DFT results

r²SCAN gives Cs2RuO4 in Pnma, #62 a volume of 22.6 Å3/atom. r²SCAN predicts that Mn4FeGe in Cm has a volume of 13.4 Å3/atom. r²SCAN predicts that ZrMnSi in Pnma, #62 has a volume of 16.2 Å3/atom. r²SCAN predicts that ScHf4N4 in I4/m, #87 has a volume of 12.9 Å3/atom.